Mg$_{3}$Ta$_{6}$O$_{11}$ [#164], 600 K by r2SCAN meta-GGA → frequency below which heat is carried (50%) 57 cm-1, frequency below which heat is carried (90%) 138 cm-1
InCrTeO$_{6}$ [#163], 600 K by r²SCAN+U → frequency below which heat is carried (50%) 74 cm-1, frequency below which heat is carried (90%) 186 cm-1
Ba$_{2}$MnZrO$_{6}$ [#225], 600 K by r²SCAN+U → frequency below which heat is carried (50%) 69 cm-1, frequency below which heat is carried (90%) 287 cm-1
SbSiSe3 [R-3], at 300 K by r²SCAN+rVV10 → frequency below which heat is carried (50%) 28 cm-1, frequency below which heat is carried (90%) 79 cm-1